Simulation summary

At the r2SCAN meta-GGA level, Dion–Jacobson layered perovskite Nb3Pb2RbO10 shows a formation enthalpy of -2.48 eV per atom.

According to r2SCAN meta-GGA, InNiMg2Ba (P4/mmm) has a formation enthalpy of -0.22 eV per atom.

According to r2SCAN meta-GGA, BiIn3Mg12 (P4/mmm) has a formation enthalpy of -0.11 eV per atom.

At the r2SCAN meta-GGA level, Hf3O (R-3c) shows a formation enthalpy of -1.46 eV per atom.

At the r²SCAN+rVV10 level, RbAgTiBr6 (P312) shows a formation enthalpy of -1.25 eV per atom.

At the r²SCAN+U level, Fe6O7F5 (P1) shows a formation enthalpy of -1.93 eV per atom.

According to r2SCAN meta-GGA, Co3Ho2Si5 (C2/c) has a formation enthalpy of -0.73 eV per atom.

According to r²SCAN+rVV10, Cs4PoS (P4/mmm) has a formation enthalpy of -1.16 eV per atom.

According to r2SCAN meta-GGA, NaPdNp2Se4 (Cmcm) has a formation enthalpy of -1.51 eV per atom.

At the r²SCAN+rVV10 level, NpS2Br2 (C2/m) shows a formation enthalpy of -1.39 eV per atom.

At the r2SCAN meta-GGA level, SnRh2Ce (Amm2) shows a formation enthalpy of -0.84 eV per atom.

According to r2SCAN meta-GGA, LaCu3Al2 (Cmmm) has a formation enthalpy of -0.40 eV per atom.

According to r2SCAN meta-GGA, ScPb2NaO6 (R3) has a formation enthalpy of -1.81 eV per atom.

At the r2SCAN meta-GGA level, Ag3Ni2La (P6/mmm) shows a formation enthalpy of -0.06 eV per atom.

At the r²SCAN+rVV10 level, C17H11LaO11 (P-1) shows a formation enthalpy of -0.74 eV per atom.

Measurements on ZnSO4 (orthorhombic, Pnma) find a formation enthalpy of -978.2 kJ/mol (298 K). According to r2SCAN meta-GGA, ZnSO4 (Pmn2_1) has a formation enthalpy of -1.54 eV per atom.